First-principles data

compound  symmetry  case  functional  remark  change in total cell magnetization due to one vacancy [μ_B]
Cd2TeSe  P-4m2, no. 115  neutral Se vacancy  r²SCAN+rVV10  -  0.00
FeCr7N8  P2/m, no. 10  neutral N vacancy  DFT-r2SCAN  -  1
HfVO3  R-3  neutral V vacancy  r²SCAN+U  -  1
layered perovskite Sr2RuO4  I4/mmm, no. 139  neutral O vacancy  DFT-r2SCAN  -  0.85
Sr10Sb2Te7  I-4m2, no. 119  neutral Te vacancy  r²SCAN+rVV10  -  0.00
Sr3Nb6Cl2F18  P-3m1, no. 164  neutral Nb vacancy  DFT-r2SCAN  -  1
Sr4Ta2O9  P-3c1, no. 165  neutral O vacancy  DFT-HSE06  -  0.00
Sr4Bi2Te  I-42d, no. 122  neutral Te vacancy  r²SCAN+rVV10  -  0.00
Cs3Mo2N5  I41  neutral N vacancy  DFT-r2SCAN  -  0.97
MgBe10C4N2  P-4m2  neutral N vacancy  DFT-r2SCAN  -  1
SrLa3Al2Ir2O12  P1, no. 1  neutral O vacancy  DFT-r2SCAN  -  -0.21
Ba6Pt5Te16  C2/m, no. 12  neutral Ba vacancy  DFT-r2SCAN  -  0.00
Cu6GeMoS8  F-43m, no. 216  neutral S vacancy  DFT-r2SCAN  -  0.00
Ca2AuN  Cmcm, no. 63  neutral N vacancy  r²SCAN+rVV10  -  0.00
Th3MnSi5  P6/mmm, no. 191  neutral Mn vacancy  DFT-r2SCAN  -  2.53
Mg2Ti7O15  P2_1/m, no. 11  neutral O vacancy  DFT-r2SCAN  -  -0.01
Cs12LiAg5BiTa5Te20Se4  F222, no. 22  neutral Ag vacancy  r²SCAN+rVV10  -  0.79
monoclinic SrBiO3  -  neutral Bi vacancy  DFT-r2SCAN  -  0.00
SrCe2O4  Fd-3m  neutral Sr vacancy  DFT-r2SCAN  -  -2
Sr2TaN3  C2/c, no. 15  neutral N vacancy  DFT-r2SCAN  -  1
Mg2CoNiIr2  Ama2, no. 40  neutral Mg vacancy  DFT-r2SCAN  -  0.01
Fe6GaAl  Cmmm, no. 65  neutral Fe vacancy  DFT-r2SCAN  -  -1.65
Hf3Pt2CuInSn2  P3m1, no. 156  neutral Cu vacancy  DFT-r2SCAN  -  0.00
BaAgInSe3  Cmcm, no. 63  neutral Ag vacancy  r²SCAN+rVV10  -  0.00
HfNb3N6  P2_1/m, no. 11  neutral N vacancy  DFT-r2SCAN  -  0.00
Ta3AsO10  P1  neutral O vacancy  DFT-r2SCAN  -  0.00
BaAc2S4  I-42d, no. 122  neutral S vacancy  r²SCAN+rVV10  -  0.00
CuNi14CoTh16N32  I4/m, no. 87  neutral N vacancy  DFT-r2SCAN  -  -0.12
K2Pd3Se4  Fmmm, no. 69  neutral Se vacancy  DFT-r2SCAN  -  0.00
NdCu3Ru4O12  Im-3, no. 204  neutral O vacancy  DFT-r2SCAN  4f moments left out  0.02
Ru2TaSn  I4/mmm, no. 139  neutral Ru vacancy  DFT-r2SCAN  -  0.00
HgCd3O4  Pmn2_1, no. 31  neutral Cd vacancy  DFT-r2SCAN  -  0.00